First-principles data

## InAlAs₂ (space group Pna2₁, No. 33)
the Wannier-Mott model (on r2SCAN's masses and permittivity) results
Wannier–Mott exciton Rydberg energy Ry*: 0.009 eV
exciton Bohr radius (Wannier-Mott model): 82.5 Å

## Mg₂TiGeO₆ (space group R3, No. 146)
HSE06 results
magnetic moment: 0.00 μB/atom